Calculated properties

| crystal | symmetry | system | method | remark | result |
|---|---|---|---|---|---|
| In5As4Sb | I-4, no. 82 | neutral antimony-on-arsenic antisite, cell size N_atoms = 30 | PW91 | - | calculated HOMO-LUMO gap 0.000 eV |
| NbSSe | - | neutral S vacancy in a sheet, 36-atom cell | GGA-PBE | - | calculated HOMO-LUMO gap 0.000 eV |
| Nb2AsP | Cc, no. 9 | - | r2SCAN meta-GGA | - | calculated HOMO-LUMO gap 0.000 eV |
| zinc blende InAs | - | neutral interstitial copper, cell size N_atoms = 32 | GGA-PBE | - | calculated HOMO-LUMO gap 0.000 eV |
| NbP | Imm2, no. 44 | with +0.75% equibiaxial strain applied parallel to (100) | DFT-LDA | - | calculated HOMO-LUMO gap 0.000 eV |
| Ge3N4 | I-43d | Bi substituting for Ge, 16.7% Bi | optB88-vdW | - | calculated HOMO-LUMO gap 0.000 eV |
| K5AuAs2 | P63/mmc | Se substituting for As, 1 in 8 | GGA-PBE | - | calculated HOMO-LUMO gap 0.000 eV |
| Sc2YN3 | Pmmm, no. 47 | neutral scandium-on-yttrium antisite, cell size N_atoms = 24 | DFT-LDA | - | calculated HOMO-LUMO gap 0.000 eV |
| H4MgZnO4 | C2/m | Cu substituting for Mg, 1 in 4 | LDA+U | - | calculated HOMO-LUMO gap 1.931 eV |
| zinc blende InSb | - | substitutional lead impurity at the indium site, substituted fraction x = 1/16 | DFT-LDA | - | calculated HOMO-LUMO gap 0.000 eV |
| TiZrS4 | P-3m1, no. 164 | substitutional arsenic impurity at the sulfur site (next to 3 Ti), +1% equibiaxial strain parallel to (0001), As doping level 6.25% | DFT-LDA | - | calculated HOMO-LUMO gap 0.000 eV |
| diamond cubic Si | - | neutral vacancy, cell size N_atoms = 32 | vdW-DF-C09 | doubtful: the moment doesn't fit the electron count, so bands are partly filled on this k-mesh | calculated HOMO-LUMO gap 0.000 eV |
| Sn3SiGe4 | P3m1, no. 156 | substitutional antimony impurity at the silicon site, substituted fraction x = 1/4 | HSEsol | - | calculated HOMO-LUMO gap 0.000 eV |
| Sb2Te3 | Pnma | neutral Sb interstitial, 40-atom cell | r2SCAN+rVV10 | - | calculated HOMO-LUMO gap 0.000 eV |
| W2SSe3 | P-6m2, no. 187 | neutral interstitial fluorine, cell size N_atoms = 36 | DFT-LDA | - | calculated HOMO-LUMO gap 0.000 eV |
| chalcopyrite SnCdAs2 | - | neutral cadmium-on-arsenic antisite, cell size N_atoms = 32 | GGA-PBEsol | - | calculated HOMO-LUMO gap 0.000 eV |
| GeSb2Te4 | R3m, no. 160 | substitutional lead impurity at the antimony site (site 1 of 2), substituted fraction x = 1/8 | DFT-LDA | - | calculated HOMO-LUMO gap 0.000 eV |
| LiOH | - | neutral H vacancy in a sheet, 24-atom cell | HSE03 | - | calculated HOMO-LUMO gap 3.278 eV; total spin magnetic moment of the cell 1 Bohr magnetons; highest spin magnetic moment among all atomic sites 0.731 Bohr magnetons |
| CaSi2 | P4_332, no. 212 | neutral calcium vacancy, cell size N_atoms = 24 | DFT-LDA | - | calculated HOMO-LUMO gap 0.000 eV |
| GeSi3 | C2, no. 5 | neutral silicon-on-germanium antisite, cell size N_atoms = 24 | GFN1-xTB (tight binding) | - | calculated HOMO-LUMO gap 0.160 eV |
| HfSSe | P3m1, no. 156 | substitutional bismuth impurity at the selenium site, 11.1% Bi doping | HSEsol | - | calculated HOMO-LUMO gap 0.000 eV |
| Ge2Si3 | C2/m, no. 12 | neutral germanium vacancy (next to 1 Ge and 3 Si), cell size N_atoms = 30 | HSE03 | - | calculated HOMO-LUMO gap 0.000 eV |
| ZnHg3Se2Te2 | P1, no. 1 | neutral tellurium-on-zinc antisite, cell size N_atoms = 32 | AM05 | - | calculated HOMO-LUMO gap 0.000 eV |
| AlGaIn2N4 | I-4, no. 82 | substitutional mercury impurity at the gallium site, substituted fraction x = 1/4 | DFT-LDA | - | calculated HOMO-LUMO gap 0.000 eV |